formula & symmetry & case & method & result \\
\hline
Bh CoPt & P$\bar{6}$m2 & - & EAM (force field) & bulk elastic modulus 242 GPa \\
GeSi$_{2}$O$_{6}$ & C222 & +0.5% uniaxial strain along [001] & LDA & computed energy gap 4.56 eV \\